r²SCAN run on RbAuF6 (space group R-3m, no. 166), same cell size and shape as CsAuF6 (remark: doubtful: two programs disagree under PBEsol) finished: mean distance d_avg of the 12 nearest atoms from the Rb site = 3.171 angstrom